DFT results

titanium tantalum silicide TiTa$_{2}$Si$_{2}$ (space group P4/mbm, tetragonal), (100) surface, film 9.9 angstroms in thickness by optB88-vdW -> DOS within ~0.2 eV of E$_{F}$ 0.762 states/eV per atom
Hf2PtSe4Te2 (space group Cm) by B3LYP -> theoretical energy gap 1.12 eV